Simulation summary

PET-MAD-S 1.6 (machine-learned potential) gives a neutral Cu-on-Cd antisite (Cu_{Cd}) (site 1 of 2) in InCd2CuSe4 (space group #8) (32-atom supercell, referenced to the pure elements) a formation energy of 1.18 eV. SevenNet-l3i5 (machine-learned potential) gives a neutral Ti vacancy (V_{Ti}) (site 1 of 2) in BiSnTi4N2 (space group #187) (32-atom supercell, referenced to the pure elements) a formation energy of 1.62 eV. rVV10 gives a neutral V vacancy (next to 6 S) in W2V2S7Se (space group P3m1) (36-atom cell, from the pure elements) a formation energy of 4.80 eV. r2SCAN predicts that a neutral Ag-on-Se antisite (Ag_{Se}) in AgScSrSeTe2 (space group #63) (36-atom supercell, referenced to the pure elements) has a formation energy of 3.41 eV. optB88-vdW gives a neutral Ag-on-La antisite in MgLaAgSi2 (space group I-4m2) (25-atom cell, from the pure elements) (remark: doubtful: it includes the strain energy of another functional's geometry) a formation energy of 3.50 eV. PBEsol gives a neutral F vacancy (V_{F}) (site 3 of 3) in CoMgF5 (space group #15) (28-atom supercell, referenced to the pure elements) (remark: not the ground state) a formation energy of 2.41 eV. PET-OMAD-S (machine-learned potential) gives a neutral Ru-on-Ir antisite (Ru_{Ir}) in IrRuMgGe (space group #216) (32-atom supercell, referenced to the pure elements) a formation energy of 0.55 eV. PBEsol predicts that a neutral Sc vacancy (V_{Sc}) in C15 Co2Sc (24-atom host supercell, Sc-rich regime) has a formation energy of 3.04 eV. r²SCAN+D3(BJ) gives a neutral S interstitial in Hf3S4Se2 (space group P31m) (27-atom cell, from the pure elements) a formation energy of 1.45 eV. LDA gives a neutral Zr-on-Al antisite (next to 5 Al, 8 Cu and 1 Zr) in ZrCu7Al5 (space group Cm) (26-atom cell, from the pure elements) (remark: doubtful: it includes the strain energy of another functional's geometry) a formation energy of 0.55 eV. PET-OMat-S+D3(BJ) (machine-learned potential) gives a neutral Na vacancy (site 2 of 2) in Na2InBiI6 (space group R3) (40-atom cell, from the pure elements) a formation energy of 2.25 eV. TM predicts that a neutral As vacancy (next to 2 Al and 2 Ga) in Ga5AlN4As2 (space group Cm) (36-atom cell, from the pure elements) (remark: doubtful: it includes the strain energy of another functional's geometry) has a formation energy of 0.33 eV. HSE06 gives a neutral Mg vacancy (V_{Mg}) (site 2 of 2) in YMg6Ca (space group #187) (48-atom supercell, referenced to the pure elements) (remark: doubtful: it includes the strain energy of another functional's geometry) a formation energy of 1.00 eV. r2SCAN gives a neutral Sc vacancy (V_{Sc}) (next to 10 Sc and 2 Y) in Sc7Y (space group #225) (32-atom host supercell, Y-rich regime) a formation energy of 2.02 eV. SevenNet-l3i5 (machine-learned potential) gives a neutral Y vacancy (site 3 of 4) in Y6ScGaN8 (space group P2/m) (32-atom cell, from the pure elements) a formation energy of 7.44 eV. LDA gives a neutral S vacancy (site 2 of 2) in In7GaSe6S2 (space group P3m1) (48-atom cell, from the pure elements) (remark: doubtful: it includes the strain energy of another functional's geometry) a formation energy of 2.75 eV. MS2 predicts that a neutral Y vacancy in K2YBiS4 (space group P2/m) (32-atom cell, from the pure elements) (remark: doubtful: it includes the strain energy of another functional's geometry) has a formation energy of 9.90 eV. r²SCAN+D3(BJ) gives a neutral Ag vacancy (V_{Ag}) in GaCd2AgSe4 (space group #8) (32-atom supercell, referenced to the pure elements) a formation energy of 0.79 eV. LDA predicts that a neutral In vacancy (site 1 of 4) in ScIn4GaN6 (space group Cm) (36-atom cell, from the pure elements) (remark: doubtful: it includes the strain energy of another functional's geometry) has a formation energy of 6.82 eV. LDA predicts that a neutral Te-on-Ga antisite (site 6 of 8) in Ga8TeSe5S2 (space group P1) (32-atom cell, from the pure elements) (remark: doubtful: it includes the strain energy of another functional's geometry) has a formation energy of 2.57 eV. r2SCAN gives a neutral Ca-on-Ba antisite (Ca_{Ba}) in AlCuCaBa (space group #160) (28-atom supercell, referenced to the pure elements) a formation energy of -0.12 eV. r²SCAN+rVV10 gives a neutral Se self-interstitial (Se_{i}) in AgYSr2Se4 (space group #10) (32-atom supercell, referenced to the pure elements) (remark: doubtful: it includes the strain energy of another functional's geometry) a formation energy of 0.87 eV. MACE-MPA-0 (machine-learned potential) predicts that a neutral B vacancy (V_{B}) in SrBa2B2O6 (space group #12) (33-atom supercell, referenced to the pure elements) has a formation energy of 10.07 eV. HSE06 gives a neutral F self-interstitial (F_{i}) in ZnK3F6 (space group #87) (30-atom supercell, referenced to the pure elements) (remark: doubtful: it includes the strain energy of another functional's geometry) a formation energy of 0.23 eV.